Calculated properties

Crystal  Space group  Case  Functional  Result
BeCdO2  I-42d  +2% strain applied along the [100] axis  SCAN+rVV10  V/N 10 Å^3/atom
Au2Ag2Al  I4/mmm  keeping the Pd2Ag2Al lattice  PBEsol  bulk resistivity at room temperature 4 micro-ohm cm